At the transition-state theory on optB88-vdW//r2SCAN+rVV10 level, the reaction [C2H3O2]* + MoCl5 → Cl* + [C2H3O2]MoCl4 at a full inhibitor layer of acetic acid (bound by AcOH + OH* → C2H3O2* + H2O; 3.4 per nm²) on amorphous SiO2 with 4.1 OH per nm² (1.45 nm² cell, gas at 10 Pa) (remark: not checked against measurements; from a constrained structure, not a true saddle; one patch of a glass that a learned potential made; the slab has a lower form; with estimated vibrations) shows an activation energy of the reaction from the adsorbed state, from the local Arrhenius slope at 400 °C of 1.72 eV, a decadic logarithm of the rate coefficient in s⁻¹ for reaction out of the adsorbed state at 400 °C of 0.3, a log10(k_−1/s⁻¹) for the reverse step at 400 °C of 1.3 and a log10 of the reaction probability at 400 °C of -8.6.
At the rev-vdW-DF2 level, Co₂Al₉ (No. 14) shows a maximum phonon frequency without LO-TO splitting of 432 cm-1, a ZPE of 0.045 eV atom⁻¹ and a molar vibrational entropy at 298 K (per mole of formula units) of 270.3 J/(mol K).
At the r2SCAN+rVV10 level, the 180° wall between polar domains on the (11-20) plane of wurtzite Al₀.₅₈₃Sc₀.₂₀₈Y₀.₂₀₈N (armchair inversion domain wall, one random 240-site supercell) (remark: not checked against measurements) shows a domain-wall energy of 181 mJ/m² and a mean barrier for sideways motion of the flat domain wall by one step of 134 mJ/m².
At the DFT-r2SCAN level, an N atom (bonded to 1 Al at 1.83 Å and 4 Ta at 2.13 to 2.16 Å; bonded to the added Al; 1.5 Å into the electrode from the electrode's outer plane) at Al on Ta's site (0.3 Å outside the electrode's outer plane) in a stack of TaN(001)/a-Al₂O₃/TaN(001) (+4.8 O/nm²) (remark: one small model of the interface; the stack has a lower, rebuilt form) shows a Bader partial charge q of nitrogen (ground state) of -1.82 e.
At the B2GP-PLYP-D3(BJ)//ωB97X-D3(BJ) level, gaseous Ru(cod)(CO)2 (name: dicarbonyl(1,5-cyclooctadiene)ruthenium) (remark: not checked against measurements) shows a vertical ionisation energy (VIE) of 7.79 eV, an AIE of 6.77 eV, a vertical EA of 0.79 eV, an EA_adiab of 1.12 eV and an anion VDE of 1.55 eV.
At the scalar-relativistic r2SCAN level, a single gas-phase pair of neutral Ar and Rb atoms (lowest-lying state found, measured from the free-atom dissociation limit) (remark: not checked against measurements) shows a V(r = 3 Å) of 0.187 eV, a V(r = 3.25 Å) of 0.090 eV and a V(r = 3.5 Å) of 0.050 eV.
According to HSE06 (partly with r2SCAN force constants) + T-matrix and Boltzmann transport, Li on Be's site in wurtzite BeO (P63mc) (charge -1, no free-carrier scattering, 1e20 defects/cm³, averaged over directions) (remark: the same calculation in r2SCAN missed its lab check on dopants that give free carriers; the defect's scattering is probably a little low) has a phonon thermal conductivity degradation (T = 300 K) of 35 % and a 300 K thermal resistivity rise due to defects of 1.4 m K/kW.
At the HSE06 on r2SCAN geometries level, a Ga atom (bonded to 5 O; 2.35 Å from the defect) at interstitial H (charge +1; as a hydroxyl; nearest metals Ga at 2.3 Å, Ga at 2.6 Å, Ga at 2.7 Å, Ga at 2.8 Å and Ga at 2.9 Å) in amorphous Ga2O3 (remark: such values missed their lab check; a learned potential made the glass; includes a lasting rearrangement of the glass) shows a ⁷¹Ga QCC (C_Q) of 16.5 MHz.
According to HSE06 (relaxed in HSE06), interstitial molecular O₂ in amorphous InGaZnO₄ (at a site next to a void, relaxing in charge state 0 to triplet O₂ with one O–In bond of 2.62 Å and the other O not bonded to any metal) (remark: a learned potential made the glass; not checked against measurements, and a related check on crystals missed; one site in one model; includes a lasting rearrangement of the glass) has a defect correlation energy U_eff of -0.11 eV.
At the rev-vdW-DF2 level, SiHF(a) → SiF(a) + H(a) on the W(110) facet (remark: not checked against measurements) shows a reaction energy with each species adsorbed separately of -0.46 eV.
At the ωB97M-V/SMD//B3LYP-D4 level, the second transition state in the aqueous cleavage of the Al-O bond of Al(OH)2(H2O)-OAl(OH)2(H2O) (a cluster model of Al2O3) by H2O2 (keeping its O-O bond) (3 further explicit waters, etchant at 1 mol/L, a path on which the metal first binds the new group; at this point: H transfer) shows a Wiberg bond order (WBO) of the aluminum–oxygen bond to the leaving group of 0.44, a partial charge on the central Al from IAO population analysis of 1.50 e and an intrinsic atomic orbital (IAO) charge of the departing oxygen of -0.91 e.
According to rev-vdW-DF2//r2SCAN+rVV10, the reaction Hf(NEtMe)4 → HfC12H32N4(H)* (in which the surface's O-H bond parts, with what it took from the surface in brackets; Hf(NEtMe)4 = tetrakis(ethylmethylamido)hafnium) on amorphous Al₂O₃ surface bearing 7.2 OH groups per nm² (2.22 nm² supercell) (remark: not checked against measurements; one patch of a glass that a learned potential made; the slab has a lower form) has an energy of the adsorbed products relative to the separated reactants of -2.17 eV.